hybrid DFT (HSE06) predicts that NbZr2 (space group P6/mmm) has a ΔE_f of 0.20 eV/atom.

hybrid DFT (HSE06) gives SnCd2Zn2Te5 (space group R3m) a ΔE_f of -0.45 eV/atom.

LAK predicts that Be4SiGe (space group R-3m) (remark: doubtful: it includes the strain energy of another functional's geometry) has a ΔE_f of 0.33 eV/atom.

DFT-LDA gives La6Sc2SO (space group Fm-3m) a ΔE_f of -0.96 eV/atom.